DFT results

With r2SCAN, we obtain for Ac₅Ca₁₀I₂₀NP₄ (P1, No. 1) a bulk modulus of 11 GPa.
With r2SCAN, we obtain for Ni₂₄OsRu₃Zn₄ (Pm3̄m, No. 221) a bulk modulus of 201 GPa.
With PBEsol, we obtain for TaNbC2 (P63/mmc) a bulk modulus of 332 GPa.
Calculations on Bi₄HgNb₈Ta₁₈ (P4/mmm, No. 123) with r2SCAN yield a bulk modulus of 58 GPa.
With r2SCAN, we obtain for B₃LiN (P3̄m1, No. 164) a bulk modulus of 135 GPa.
Calculations on GaGe₄RbSe₁₀ (P1̄, No. 2) with r2SCAN+rVV10 yield a bulk modulus of 14 GPa.
Calculations on LSO (LSO) with r2SCAN yield a bulk modulus of 110 GPa. Measurements on it find a bulk modulus of 135 GPa.
With r2SCAN, we obtain for Sc4SeS4 (C2221) a bulk modulus of 82 GPa.